Computed values

Task: estimate the MACE-MPA-0 (machine-learned potential) result for TaMoN2(11-20) surface [P-3m1] (8.6 Å film).
Answer: specific surface energy 1.94 J m⁻²

Q: What does DFT (LDA) give for Zn3SSe2(0 1 0) surface [Cc] (17.6 Å film) (remark: doubtful: it includes the strain energy of another functional's geometry)?
A: The specific surface energy is 0.64 J m⁻².

Task: estimate the DFT (LDA) result for a thin film exposing the (110) face of Ba2AuP (about 8 Å thick (on the ordered crystal's own axes), with As for the outermost P).
Answer: electron affinity (EA) 3.12 eV

Task: estimate the sX-LDA result for Al3As2Sb [Pmn21].
Answer: calculated minimum direct energy gap 1.033 eV and hole effective mass (harmonic mean over directions) 0.334 mₑ

Q: What does DFT-PBEsol give for a neutral Sc(Ga) center (site 1 of 3) in Sc6InGa5 [Immm] (24-atom cell)?
A: The DOS near E_F (about ±0.4 eV) is 0.770 states/eV per atom.

Q: What does MACE-MPA-0 (machine-learned potential) give for a neutral V(Se) center (site 3 of 10) in Ta2TiPt2Se10 [P1] (30-atom cell, from the pure elements) (remark: doubtful: it includes the strain energy of another functional's geometry)?
A: The formation enthalpy is 1.09 eV.

Q: What does DFT-HSE06 give for Nb12InSb3 [Pmmm]?
A: The DOS near E_F (about ±0.4 eV) is 0.761 states/eV per atom.

Task: estimate the PET-OMat-S (machine-learned potential) result for a neutral Ga-on-Si antisite (4-fold site) in La2Ni4GaSi3 [P-4m2] (30-atom cell, from the pure elements).
Answer: formation enthalpy 0.35 eV

Task: estimate the vdW-DF2 result for an In(Si) center (site 3 of 5) in Ge2Si5C [P3m1] (1 in 20).
Answer: DOS near E_F (about ±0.4 eV) 0.119 states/eV per atom

Task: estimate the r2SCAN+SOC result for a neutral V(Zr) center in ZrTi2Al5 [C2/m] (32-atom cell).
Answer: DOS near E_F (about ±0.4 eV) 0.513 states/eV per atom

Task: estimate the r2SCAN+rVV10 result for a neutral Ag-on-Cu antisite (14-fold site) in Ag2Cu3Al8 [Cmmm] (26-atom cell, from the pure elements).
Answer: formation enthalpy 0.81 eV

Q: What does DFT-PBEsol give for SrMgLaIn(1 1 0) surface [F-43m] (14.0 Å film)?
A: The DOS near E_F (about ±0.2 eV) is 0.716 states/eV per atom.

Q: What does SevenNet-0 (machine-learned potential) give for a neutral V(Se) center (site 1 of 2) in La4BiAsSe2 [P2/m] (32-atom cell, from the pure elements)?
A: The formation enthalpy is 4.27 eV.

Task: estimate the DFT-r2SCAN result for Pt3Al2(0001) surface [P63/mmc] (19.4 Å film).
Answer: calculated energy gap 0.00 eV

Q: What does PET-OMAD-S (machine-learned potential) give for Ca2ZnNBi [P4/mmm]?
A: The G_VRH is 51.80 GPa, the isotropic Young's modulus in the Voigt–Reuss–Hill (VRH) scheme is 123.2 GPa, the C11 is 134.6 GPa, the C12 is 23.32 GPa, the C13 is 32.58 GPa and the C33 is 149.8 GPa.

Task: estimate the DFT-PBEsol result for La6In2Al(10-10) surface [P-62m] (14.6 Å film).
Answer: electron work function 2.88 eV

Q: What does BLYP give for a Rh(Sn) center in ilmenite cadmium metastannate (1 in 8) (remark: doubtful: it includes the strain energy of another functional's geometry)?
A: The ΔE_sub is 2.31 eV.

Q: What does MACE-MPA-0 (machine-learned potential) give for a two-dimensional crystal of TaNbAgS4 [P3m1] (1 layer) (remark: doubtful: it includes the strain energy of another functional's geometry)?
A: The E_f is -0.88 eV per atom.

Task: estimate the DFT-PBEsol result for a neutral V(Se) center in MnBi2Se4 [I41/amd] (28-atom cell, from the pure elements).
Answer: formation enthalpy 1.52 eV

Task: estimate the EV93 result for Au4Cu(1 0 1) surface [I4/mmm] (11.3 Å film).
Answer: DOS near E_F (about ±0.2 eV) 0.296 states/eV per atom

Q: What does DFT-HSE06 give for Li4UO5 [I4/m]?
A: The average volume per atom is 9.9 Å3/atom.

Q: What does DFT-r2SCAN give for Y5BiSc2O12 [P1]?
A: The E_f is -3.59 eV per atom.

Task: estimate the SOGGA11-X result for CsTl2NbTeSe3 [Cm].
Answer: calculated energy gap 3.77 eV

Task: estimate the DFT-HSE06 result for Mg2RhNiSb2(0 1 0) surface [Ibam] (18.6 Å film) (remark: doubtful: it includes the strain energy of another functional's geometry).
Answer: specific surface energy 0.66 J m⁻²